* La₂CdSnO₆ (space group P2₁/c), (001) slab, d_slab = 6.0 Å: DFT (PBEsol) surface energy 0.91 J/m2
* In4GaP5 (space group Imm2), (100) surface, 4.1 Å film: DFT (PBE) (remark: doubtful: it includes the strain energy of another functional's geometry) surface energy 0.51 J/m2
* TaMoN₂ (space group Imm2), (100) slab, d_slab = 7.2 Å: MACE-MPA-0 (machine-learned potential) surface energy 2.22 J/m2
* CoPtCu (space group P3m1), (11-20) surface, 6.6 Å film: r2SCAN meta-GGA (remark: doubtful: it includes the strain energy of another functional's geometry) surface energy 1.88 J/m2
* CoRuGeSi (space group P4mm), (110) slab, d_slab = 6.6 Å: DFT (PBEsol) surface energy 1.44 J/m2
* SrCaPCl (space group P4/mmm), (110) slab, d_slab = 6.1 Å: DFT (PBEsol) surface energy 0.34 J/m2
* WC-type NbN, (11-20) slab, d_slab = 13.3 Å: MACE-MPA-0 (machine-learned potential) surface energy 2.40 J/m2
* ZnSnN₂ (space group P3m1), (11-20) slab, d_slab = 5.1 Å: r2SCAN meta-GGA (remark: doubtful: it includes the strain energy of another functional's geometry) surface energy 1.44 J/m2
* LaSb₂ (space group Cmce), (110) slab, d_slab = 9.0 Å: PBE+D3(BJ) (remark: doubtful: it includes the strain energy of another functional's geometry) surface energy 1.11 J/m2
* In₂NP (space group P3m1), (11-20) slab, d_slab = 5.8 Å: WC (remark: doubtful: it includes the strain energy of another functional's geometry) surface energy 0.70 J/m2
* SnGe₄Se₂Te₃ (space group Cm), (010) slab, d_slab = 4.1 Å: PET-OMat-S (machine-learned potential) surface energy 0.17 J/m2
* SnSi₃C₄ (space group P3m1), (11-20) slab, d_slab = 4.8 Å: DFT (PBEsol) surface energy 2.44 J/m2